Simulation summary

We ran mTASK on MgMnCl6 in P312 (remark: doubtful) and found that its hole conductivity effective mass (directional harmonic mean) is 1.593 m_0.
We ran GGA-PBEsol on monoclinic TiSi2O6 in C2 (+1.8% shear strain between [001] and [010]) and found that its hole conductivity effective mass (directional harmonic mean) is 2.657 m_0, its E(ε) − E(0) is 0.315 meV/atom and its stress in shear is 0.376 GPa.
When orthorhombic InAl2As3 in Imm2 (+2% uniaxial strain along [001], other dimensions held) is calculated with r²SCAN, the hole conductivity effective mass (directional harmonic mean) is 0.214 m_0, the E(ε) − E(0) is 3.105 meV/atom and the uniaxial stress (tension positive) is 2.066 GPa.
When rhombohedral MgLa2SiO6 in R-3 (-3.6% biaxial strain in the (0001) plane) is calculated with r²SCAN (remark: doubtful), the hole conductivity effective mass (directional harmonic mean) is 1.340 m_0.
We ran PBEsol+D3 on gamma-Ge3N4 in Fd-3m (-2.4% biaxial strain in the (110) plane) and found that its hole conductivity effective mass (directional harmonic mean) is 0.849 m_0, its E(ε) − E(0) is 22.49 meV/atom and its mean in-plane stress σ∥ (positive = tensile) is -14.98 GPa.
We ran LDA on triclinic C13H6S12 in P-1 (at 0.5 GPa) and found that its hole conductivity effective mass (directional harmonic mean) is 1.245 m_0.
When monoclinic C6H4BrNO3 in P21/c (at 2 GPa) is calculated with r²SCAN+D3(BJ) (remark: doubtful), the hole conductivity effective mass (directional harmonic mean) is 1.095 m_0.
When rhombohedral InTlF6 in R-3 is calculated with mBEEF (remark: doubtful), the hole conductivity effective mass (directional harmonic mean) is 2.185 m_0.